- MnAl2S2Se2 (P1): BEEF-vdW total magnetic moment per atom 0.71 μB/atom
- MnInAl2 (I4/mmm, no. 139): LDA total magnetic moment per atom 0.46 μB/atom